First-principles data

We ran LAK + Boltzmann transport on CsCl-type RuAl(110) with one adsorbed Ru atom per cell (101 Å² surface cell) (remark: the same calculation in r2SCAN missed its lab check on pure metals) and found that its surface diffuseness 1 − p (0 = fully specular) is 0.658, its excess resistivity × film thickness per surface, thick-film limit, mean over current directions is 7.21 μΩ cm nm, its one surface's contribution to (ρ − ρ_0)d in a thick film with current along [001] is 3.61 μΩ cm nm, its one surface's contribution to (ρ − ρ_0)d in a thick film with current along [11̄0] is 10.81 μΩ cm nm, its cross section for diffuse scattering per defect is 25.2 Å² and its increase in ρt over the clean surface, normalized to 1 defect per nm² is 2.76 μΩ cm nm.
When single O adsorbate per surface cell on the (110) surface of CsCl-type IrAl (simulation cell covering 101 Å² of surface) is calculated with PBEsol + Boltzmann transport (remark: the same calculation in r2SCAN missed its lab check on pure metals; a wider cell would probably scatter more), the surface diffuseness 1 − p (0 = fully specular) is 0.337, the excess resistivity × film thickness per surface, thick-film limit, mean over current directions is 13.75 μΩ cm nm, the one surface's contribution to (ρ − ρ_0)d in a thick film with current along [001] is 6.93 μΩ cm nm, the one surface's contribution to (ρ − ρ_0)d in a thick film with current along [11̄0] is 20.36 μΩ cm nm, the cross section for diffuse scattering per defect is 10.7 Å² and the increase in ρt over the clean surface, normalized to 1 defect per nm² is 4.36 μΩ cm nm.
When thin IrO₂ layer, melted and quenched, on top of an fcc-Ir(111) surface (41 atoms/nm² layer, averaged over 2 samples, 102 Å² surface cell) is calculated with PBEsol + Boltzmann transport (remark: the same calculation in r2SCAN missed its lab check; a learned potential made the layer), the surface diffuseness 1 − p (0 = fully specular) is 0.831 and the dρ/d(1/t) per surface in the thick-film limit is 4.88 μΩ cm nm.
We ran LAK + Boltzmann transport on hcp Ru(10-11) with 7.6 O atoms per nm², deposited at random and annealed (mean of 2 samples, cut with its top layer 0.34 Å above the next, 105 Å² surface cell) (remark: the same calculation in r2SCAN missed its lab check) and found that its surface diffuseness 1 − p (0 = fully specular) is 0.884, its excess resistivity × film thickness per surface, thick-film limit, mean over current directions is 7.95 μΩ cm nm, its one surface's contribution to (ρ − ρ_0)d in a thick film with current along [12̄10] is 8.07 μΩ cm nm and its one surface's contribution to (ρ − ρ_0)d in a thick film with current along [101̄2̄] is 7.82 μΩ cm nm.
We ran LAK + Boltzmann transport on thin AlN layer, melted and quenched, on top of an fcc-Cu(111) surface (43 atoms/nm² layer, averaged over 2 samples, 89 Å² surface cell) (remark: the same calculation in r2SCAN missed its lab check; a learned potential made the layer; a lower electronic state was found but not used) and found that its surface diffuseness 1 − p (0 = fully specular) is 0.612 and its dρ/d(1/t) per surface in the thick-film limit is 7.19 μΩ cm nm.
We ran LAK + Boltzmann transport on single Rh adsorbate per surface cell on the (110) surface of CsCl-type RhAl (simulation cell covering 100 Å² of surface) (remark: the same calculation in r2SCAN missed its lab check on pure metals; a wider cell would probably scatter more) and found that its surface diffuseness 1 − p (0 = fully specular) is 0.173, its excess resistivity × film thickness per surface, thick-film limit, mean over current directions is 5.08 μΩ cm nm, its one surface's contribution to (ρ − ρ_0)d in a thick film with current along [001] is 3.73 μΩ cm nm, its one surface's contribution to (ρ − ρ_0)d in a thick film with current along [11̄0] is 6.70 μΩ cm nm, its cross section for diffuse scattering per defect is 7.4 Å² and its increase in ρt over the clean surface, normalized to 1 defect per nm² is 2.17 μΩ cm nm.
When fcc Cu(100) under a thin melt-quenched SiO2 layer (layer of 38 atoms per nm², mean of 2 samples, 102 Å² surface cell) is calculated with PBEsol + Boltzmann transport (remark: the same calculation in r2SCAN missed its lab check; a learned potential made the layer), the surface diffuseness 1 − p (0 = fully specular) is 0.504 and the dρ/d(1/t) per surface in the thick-film limit is 5.79 μΩ cm nm.
We ran PBEsol + Boltzmann transport on clean Si-terminated OsSi(100) surface (CsCl-type structure) ((1×1) surface cell) (remark: the same calculation in r2SCAN missed its lab check on pure metals) and found that its surface diffuseness 1 − p (0 = fully specular) is 0.799, its dρ/d(1/t) per surface in the thick-film limit is 18.88 μΩ cm nm, its fraction of drift momentum lost in electron scattering, 1 - p, before relaxation (0 if specular) is 0.839 and its (ρ − ρ_bulk)·d per surface of a thick film in the fully diffuse limit is 23.61 μΩ cm nm.